Computed values

With r2SCAN, we obtain for a neutral Cu vacancy in Au₃CuPa₂ (Imm2) (Cu-rich) a formation enthalpy of 1.21 eV.
With r²SCAN+U, we obtain for pyrochlore La₂O₇Ti₂ (Fd3̄m) an elastic shear modulus of 95 GPa and a Young's modulus of 243 GPa.
With LDA, we obtain for C₃Mg₂Ta₂ (R3̄m) an atomic volume of 12.5 Å3/atom.
With r2SCAN, we obtain for the (001) surface of Fe7Au (P4/mmm) a workfunction of 4.66 eV.
With HSE06, we obtain for Ba₂CdO₃ (Pnma) a calculated minimum direct energy gap of 2.27 eV and a calculated band gap with SOC of 2.27 eV.
With HSE06, we obtain for Cl₁₀HfW₃ (C2/m) a calculated minimum direct energy gap of 4.03 eV.
With revTPSS, we obtain for AlAu₂Sc (P6₃/mmc) a heat of formation of -0.68 eV atom⁻¹.
Calculations on IrPd₅Te₄ (C2) with r2SCAN yield a bulk modulus of 96 GPa.
With r2SCAN, we obtain for GeNa₂O₄Zn (Pna2₁) a heat of formation of -1.88 eV atom⁻¹.
Calculations on a (0 1 1) slab of BLaN₂ (P1̄) with r2SCAN yield a surface energy γ of 1.16 J/m².
Calculations on InNa₂S₄Sc (R3̄m) with r2SCAN yield an elastic shear modulus of 36 GPa and a Young's modulus of 88 GPa.
Calculations on NPW (P3m1) with HSE06 yield a heat of formation of -0.43 eV atom⁻¹.
Calculations on AlPtTa (Cmcm) with r2SCAN yield a crystallographic density Dx of 14.36 g/cm^3, an atomization energy per atom of 6.47 eV atom⁻¹ and an electronic density of states at the Fermi level N(EF) of 0.43 per eV per atom.
Calculations on NiPd2Si6 (P-3m1) with r2SCAN yield an atomic volume of 15.0 Å3/atom.
Calculations on a (101̄0) slab of Ba₂PdPt (P3̄m1) with r2SCAN yield a surface energy γ of 0.58 J/m².
With r²SCAN+rVV10, we obtain for a neutral Te vacancy in Na2Sr2HgPo2Te (R-3m) (Te-rich) a formation enthalpy of 4.67 eV.
Calculations on GeSbTe₃ (R3̄) with r²SCAN+rVV10 yield a bulk modulus of 25 GPa.
Calculations on the (311) surface of MgMo2O4 (Fd-3m) with r²SCAN+U (remark: may be polar) yield a surface energy γ of 1.79 J/m².
In experiments on Mg2O4Ti (Fd-3m), the density is 3.52 g/cm³ (single crystal, synthetic octahedral crystals, specific gravity). Calculations on normal spinel Mg₂O₄Ti (Fd3̄m) with r2SCAN yield a crystallographic density Dx of 3.62 g/cm^3, an E_hull (compound itself excluded from the hull) of 0 meV/atom and an atomization energy per atom of 5.95 eV atom⁻¹.
With r²SCAN+U, we obtain for BaCu₄KNaO₈ (P2₁/m) a crystallographic density Dx of 4.27 g/cm^3 and an E_hull (compound itself excluded from the hull) of 17 meV/atom.
Calculations on CuRb₂Sb (Cmcm) with HSE06 with spin-orbit coupling yield an offset of the lowest direct bandgap above the fundamental bandgap (HSE06 hybrid functional with spin–orbit interaction) of 0.05 eV and a decrease in the HSE06 bandgap on including SOC of 0.01 eV.
With r2SCAN, we obtain for CuBS2 (Pca21) a bulk modulus of 122 GPa.
With r2SCAN, we obtain for O₆TlUV (P2₁/c) a crystallographic density Dx of 6.67 g/cm^3, an E_hull (compound itself excluded from the hull) of -57 meV/atom and an atomization energy per atom of 5.92 eV atom⁻¹.
Calculations on Al₂Se₃ (Cc) (carriers: holes) with HSE06 yield a smallest principal hole effective mass (HSE06) of 0.60 m_e, a mh* in the heaviest direction (HSE06) of 5.93 m_e, an assured valence-band density of states effective mass at the HSE06 level of 1.97 m_e, a Nv*K* for holes (HSE06) of 2.4, an assured p-type complexity factor at the HSE06 level of 1.2 and a smallest HSE06 direct gap between the top two valence bands near the band edge of 0.16 eV.